Simulation summary

| Formula | Symmetry | System | Theory | Remark | Result | experiment |
|---|---|---|---|---|---|---|
| tetragonal ZnCuCd₂O₄ | P-42m | - | MS-B86bl | - | density of states within about 0.4 eV of the Fermi energy 0.224 states/eV per atom; DOS spin polarization near EF -37.65 %; largest on-site spin moment 0.651 μ_B | - |
| rhombohedral Sc₂Se₂Te | R-3m | - | LDA | without LO-TO splitting | highest Γ-point phonon frequency 280 cm^-1 | - |
| InGaY2N4 | R3m | +2.4% uniaxial strain along [11-20] | GGA-PBEsol | without LO-TO splitting | highest Γ-point phonon frequency 641 cm^-1 | - |
| TlPF6 | R-3 | - | LDA | - | average ε∞ 2.333; n_avg (long-wavelength limit, mean over directions) 1.528; extraordinary minus ordinary refractive index 0.031 | - |
| tetragonal PtPd₃ | I4/mmm | lattice parameters set to Rh₃Pt values | GGA-PBEsol | - | electrical resistivity at 300 K 9.0 μΩ-cm | - |
| YInO3 | Pnma | at 1.5 GPa | r²SCAN | - | longest In–X distance (X = first-shell neighbor) 2.201 Å; relative volume variation -0.914 % | - |
| orthorhombic Cr₂MnMo₃V₆ | Cmmm | +1.2% axial strain in the [010] direction | r²SCAN | - | density of states within about 0.4 eV of the Fermi energy 0.761 states/eV per atom; strain-induced change in total energy 0.646 meV per atom; applied uniaxial stress (σ > 0 for tension) 1.512 GPa | - |
| monoclinic BiSc₃SeTe₅ | Cm | under biaxial strain of +2% in the (100) plane, other dimensions fixed | rVV10 | without LO-TO splitting | highest Γ-point phonon frequency 232 cm^-1 | - |
| monoclinic Al₂Ni₂Co₄NbTi₃ | Cm | - | GGA-PBEsol | doubtful: the cell and its end members may not have kept one structure | alloy formation enthalpy from the Cmmm parent compounds Ti₂Co₂NiAl and Nb₂Co₂NiAl 17.20 meV per atom | - |
| cubic tricopper arsenide (Cu₃As) | Pm-3m | - | RPA@r2SCAN | - | ΔEf 0.39 eV atom⁻¹ | Cu3As (phase not stated): formation enthalpy -2.8 kcal/mol (298 K) |
| Pt2AuAl | P4/mmm | on the lattice of Pt2CuAl | GGA-PBEsol | - | density of states within about 0.2 eV of the Fermi energy 0.210 states/eV per atom | - |
| Cd2HgZnSe4 | R3m | - | LDA | - | mean atomic volume 26.3 A^3/atom | - |
| tetragonal NbZrAs | I4/mmm | under biaxial strain of +1.6% in the (001) plane, other dimensions fixed | HSE | - | softest optical mode frequency at q = 0 (negative if unstable) 112.7 cm^-1 | - |
| hexagonal CuSrGe | P6₃/mmc | - | LDA | - | ΔEf -0.44 eV atom⁻¹ | - |
| orthorhombic BiIn₂Al₂AsSb₂ | Fmm2 | - | HSE | - | ΔEf -0.24 eV atom⁻¹ | - |
| cubic ZrAg₃NaSe₄ | P-43m | - | r²SCAN | - | electron effective mass m* 0.30 m_0 | - |
| orthorhombic K₃FrCl₄ | Cmmm | - | rev-vdW-DF2 | without LO-TO splitting | highest Γ-point phonon frequency 164 cm^-1 | - |
| tetragonal In₃Ru | P4₂/mnm | +1.6% axial strain in the [110] direction | r²SCAN | - | mean atomic volume 22.6 A^3/atom | - |
| monoclinic CdCu₂GeSe₃Te | Cm | -0.5% axial strain in the [010] direction | HSE | - | calculated direct band gap 0.811 eV; strain-induced change in total energy 0.135 meV per atom; applied uniaxial stress (σ > 0 for tension) -0.345 GPa | - |
| rhombohedral MnCaF₆ | R-3 | - | WC | - | magnetization M 0.38 μB/atom | - |
| monoclinic ordered Cd₀.₆Zn₀.₄Se₀.₆Te₀.₄ | Cm | - | LDA | doubtful: the gap is so narrow that the bands may be inverted | hole effective mass (harmonic mean over directions) 0.095 m_0 | - |
| tetragonal Fe₂BaSe₄ | I4/m | - | SCAN | not the ground state | magnetization M 0.86 μB/atom | - |
| cubic Cu₇Si | Fm-3m | -1% axial strain in the [110] direction | r2SCAN+rVV10 | - | density of states within about 0.2 eV of the Fermi energy 0.255 states/eV per atom; strain-induced change in total energy 0.680 meV per atom; applied uniaxial stress (σ > 0 for tension) -1.999 GPa | - |
| rhombohedral Ba₂NF | R-3m | - | RPA@r2SCAN | - | ΔEf -1.89 eV atom⁻¹ | - |